Calculated properties

optPBE-vdW run on NiCo2Ti3Si3 (space group Cm) (remark: doubtful: it includes the strain energy of another functional's geometry) finished: formation energy = -0.35 eV/atom